Computed values

clean Ru(0001), bis(acetylacetonato)dicarbonylruthenium adsorbed, 1.57 nm² periodic slab model; transition-state theory on r²SCAN+rVV10 (remark: the adsorbed molecule has a nearly broken bond); Arrhenius activation energy E_a,des for desorption of the intact molecule, T = 250 °C: 4.38 eV; log10 A (s⁻¹), molecular desorption, 250 °C: 20.9; log10 of the molecular desorption rate constant in s⁻¹ at 150 °C: -31.3; log10 of the molecular desorption rate constant in s⁻¹ at 250 °C: -21.3; log10 of the molecular desorption rate constant in s⁻¹ at 350 °C: -14.5; log10 of the molecular desorption rate constant in s⁻¹ at 450 °C: -9.7
amorphous Si3N4 with 4.3 NH2 and 4.3 NH per nm², tricarbonyl(trimethylenemethane)ruthenium adsorbed on a full inhibitor layer of benzotriazole (bound by benzotriazole + NH2* → C6H4N3* + NH3; 3.4 per nm²), less one molecule per cell,, 1.16 nm² cell; transition-state theory on ωB97M-V//r²SCAN+rVV10 (remark: not checked against measurements; one patch of a glass that a learned potential made; the slab has a lower form; with estimated vibrations); Arrhenius activation energy E_a,des for desorption of the intact molecule, T = 250 °C: 0.71 eV; log10 of the molecular desorption rate constant in s⁻¹ at 150 °C: 9.1; log10 of the molecular desorption rate constant in s⁻¹ at 250 °C: 10.7; log10 of the molecular desorption rate constant in s⁻¹ at 350 °C: 11.8
amorphous SiO2 surface with an OH density of 4.1 nm⁻², bis(ethylbenzene)molybdenum adsorbed, 1.45 nm² periodic slab model; transition-state theory on optB88-vdW//r²SCAN+rVV10 (remark: not checked against measurements; one patch of a glass that a learned potential made; the slab has a lower form); Arrhenius activation energy E_a,des for desorption of the intact molecule, T = 250 °C: 1.31 eV; log10 of the molecular desorption rate constant in s⁻¹ at 150 °C: 2.8; log10 of the molecular desorption rate constant in s⁻¹ at 250 °C: 5.8; log10 of the molecular desorption rate constant in s⁻¹ at 350 °C: 7.8; log10 of the molecular desorption rate constant in s⁻¹ at 450 °C: 9.3
amorphous WO3 with 4.1 OH/nm² (model of the native oxide on W), bis(tert-butylimido)bis(dimethylamido)molybdenum adsorbed, 1.46 nm² periodic slab model; transition-state theory on r²SCAN+rVV10 (remark: not checked against measurements; one patch of a glass that a learned potential made); Arrhenius activation energy E_a,des for desorption of the intact molecule, T = 250 °C: 1.39 eV; log10 A (s⁻¹), molecular desorption, 250 °C: 21.8; log10 of the molecular desorption rate constant in s⁻¹ at 150 °C: 5.2; log10 of the molecular desorption rate constant in s⁻¹ at 250 °C: 8.4; log10 of the molecular desorption rate constant in s⁻¹ at 350 °C: 10.5; log10 of the molecular desorption rate constant in s⁻¹ at 450 °C: 12.0
bare TiSi2 (C54) (001), RuO4 adsorbed, 1.57 nm² periodic slab model; transition-state theory on r²SCAN+rVV10 (remark: not checked against measurements; includes a rearrangement of the surface; the adsorbed molecule has a nearly broken bond; the slab has a lower form); Arrhenius activation energy E_a,des for desorption of the intact molecule, T = 250 °C: 7.39 eV; log10 A (s⁻¹), molecular desorption, 250 °C: 17.7; log10 of the molecular desorption rate constant in s⁻¹ at 150 °C: -70.4; log10 of the molecular desorption rate constant in s⁻¹ at 250 °C: -53.5; log10 of the molecular desorption rate constant in s⁻¹ at 350 °C: -42.1; log10 of the molecular desorption rate constant in s⁻¹ at 450 °C: -33.9
m-ZrO2(-111) hydroxylated with 4.5 bridging OH nm⁻², bis(2,4-dimethylpentadienyl)ruthenium adsorbed, 1.33 nm² periodic slab model; transition-state theory on rev-vdW-DF2//r²SCAN+rVV10 (remark: not checked against measurements); Arrhenius activation energy E_a,des for desorption of the intact molecule, T = 250 °C: 0.76 eV; log10 of the molecular desorption rate constant in s⁻¹ at 150 °C: 8.5; log10 of the molecular desorption rate constant in s⁻¹ at 250 °C: 10.3; log10 of the molecular desorption rate constant in s⁻¹ at 350 °C: 11.5; log10 of the molecular desorption rate constant in s⁻¹ at 450 °C: 12.3
amorphous Al2O3 surface with an OH density of 7.2 nm⁻², tricarbonyl(trimethylenemethane)ruthenium adsorbed on a full inhibitor layer of (dimethylamino)trimethylsilane (bound by SiMe3(NMe2) + H* → SiC3H9* + C2H7N; 2.7 per nm²), 1.11 nm² periodic slab model; transition-state theory on HSE06-D3(BJ)//r²SCAN+rVV10 (remark: not checked against measurements; one patch of a glass that a learned potential made; the slab has a lower form; with estimated vibrations); Arrhenius activation energy E_a,des for desorption of the intact molecule, T = 250 °C: 0.59 eV; log10 of the molecular desorption rate constant in s⁻¹ at 150 °C: 10.5; log10 of the molecular desorption rate constant in s⁻¹ at 250 °C: 11.9; log10 of the molecular desorption rate constant in s⁻¹ at 350 °C: 12.8
amorphous HfO2 with 6.7 OH per nm², dimethylbis(methylcyclopentadienyl)hafnium adsorbed on a full inhibitor layer of bis(dimethylamino)dimethylsilane (bound by SiMe2(NMe2)2 + H* → SiC4H12N* + C2H7N; 1.7 per nm²), 1.19 nm² cell; transition-state theory on optB88-vdW//r²SCAN+rVV10 (remark: not checked against measurements; crowded by its periodic images; one patch of a glass that a learned potential made; with estimated vibrations); Arrhenius activation energy E_a,des for desorption of the intact molecule, T = 250 °C: 0.83 eV; log10 of the molecular desorption rate constant in s⁻¹ at 150 °C: 8.5; log10 of the molecular desorption rate constant in s⁻¹ at 250 °C: 10.4; log10 of the molecular desorption rate constant in s⁻¹ at 350 °C: 11.7
clean Pt(111), MoCl5 adsorbed on a full inhibitor layer of acetylacetone (enol) (bound by Hacac → C5H7O2* + ½ H2; 2.4 per nm²), less one molecule per cell,, 1.67 nm² periodic slab model; transition-state theory on rev-vdW-DF2//r²SCAN+rVV10 (remark: not checked against measurements; its electronic state is in doubt; with estimated vibrations); Arrhenius activation energy E_a,des for desorption of the intact molecule, T = 400 °C: 2.25 eV; log10 of the molecular desorption rate constant in s⁻¹ at 250 °C: -3.5; log10 of the molecular desorption rate constant in s⁻¹ at 400 °C: 1.3; log10 of the molecular desorption rate constant in s⁻¹ at 550 °C: 4.4
bare W(110), bis(cyclopentadienyl)dimethylhafnium adsorbed, 1.13 nm² cell; transition-state theory on rev-vdW-DF2//r²SCAN+rVV10 (remark: this method missed its lab check on desorption; the adsorbed molecule has a nearly broken bond); Arrhenius activation energy E_a,des for desorption of the intact molecule, T = 250 °C: 3.91 eV; log10 of the molecular desorption rate constant in s⁻¹ at 150 °C: -25.4; log10 of the molecular desorption rate constant in s⁻¹ at 250 °C: -16.5; log10 of the molecular desorption rate constant in s⁻¹ at 350 °C: -10.4; log10 of the molecular desorption rate constant in s⁻¹ at 450 °C: -6.1
bare Mo(110), MoCl5 adsorbed on a full inhibitor layer of butyl(dimethylamino)dimethylsilane (bound by SiMe2(nBu)(NMe2) → SiC8H20N* + ½ H2; 2.0 per nm²), 1.54 nm² cell; transition-state theory on r²SCAN+rVV10 (remark: not checked against measurements; the adsorbed precursor is ionized, so this holds only at about one per cell; with estimated vibrations); Arrhenius activation energy E_a,des for desorption of the intact molecule, T = 400 °C: 2.43 eV; log10 A (s⁻¹), molecular desorption, 400 °C: 16.8; log10 of the molecular desorption rate constant in s⁻¹ at 250 °C: -6.6; log10 of the molecular desorption rate constant in s⁻¹ at 400 °C: -1.4; log10 of the molecular desorption rate constant in s⁻¹ at 550 °C: 1.9
clean Cu(111), dicarbonyl(methylcyclopentadienyl)(nitrosyl)molybdenum adsorbed, 0.88 nm² periodic slab model; transition-state theory on r²SCAN+rVV10; Arrhenius activation energy E_a,des for desorption of the intact molecule, T = 250 °C: 1.22 eV; log10 A (s⁻¹), molecular desorption, 250 °C: 18.3; log10 of the molecular desorption rate constant in s⁻¹ at 150 °C: 3.7; log10 of the molecular desorption rate constant in s⁻¹ at 250 °C: 6.5; log10 of the molecular desorption rate constant in s⁻¹ at 350 °C: 8.4; log10 of the molecular desorption rate constant in s⁻¹ at 450 °C: 9.7
amorphous TiO2 surface with an OH density of 4.1 nm⁻², bis(ethylcyclopentadienyl)ruthenium adsorbed on a full inhibitor layer of ethanol (bound by EtOH + OH* → C2H5O* + H2O; 4.1 per nm²), 1.46 nm² periodic slab model; transition-state theory on optB88-vdW//r²SCAN+rVV10 (remark: not checked against measurements; one patch of a glass that a learned potential made; with estimated vibrations); Arrhenius activation energy E_a,des for desorption of the intact molecule, T = 250 °C: 0.88 eV; log10 of the molecular desorption rate constant in s⁻¹ at 150 °C: 7.7; log10 of the molecular desorption rate constant in s⁻¹ at 250 °C: 9.7; log10 of the molecular desorption rate constant in s⁻¹ at 350 °C: 11.1
bare TiN(100) surface, pinacolborane adsorbed, 1.16 nm² periodic slab model; transition-state theory on r²SCAN+rVV10 (remark: not checked against measurements); Arrhenius activation energy E_a,des for desorption of the intact molecule, T = 250 °C: 1.72 eV; log10 A (s⁻¹), molecular desorption, 250 °C: 18.4; log10 of the molecular desorption rate constant in s⁻¹ at 150 °C: -2.1; log10 of the molecular desorption rate constant in s⁻¹ at 250 °C: 1.8; log10 of the molecular desorption rate constant in s⁻¹ at 350 °C: 4.5; log10 of the molecular desorption rate constant in s⁻¹ at 450 °C: 6.4
Cu2O(100) with a bridging OH density of 5.6 nm⁻², as a model of the native oxide on Cu, H2O adsorbed on a full inhibitor layer of 3-hexyne (bound by hexyne + H* → C6H11*; 2.8 per nm²), 1.43 nm² periodic slab model; transition-state theory on HSE06-D3(BJ)//r²SCAN+rVV10 (remark: r2SCAN+rVV10 missed its lab check on layers' densities and losses); Arrhenius activation energy E_a,des for desorption of the intact molecule, T = 250 °C: 0.39 eV; log10 of the molecular desorption rate constant in s⁻¹ at 150 °C: 11.3; log10 of the molecular desorption rate constant in s⁻¹ at 250 °C: 12.2; log10 of the molecular desorption rate constant in s⁻¹ at 350 °C: 12.8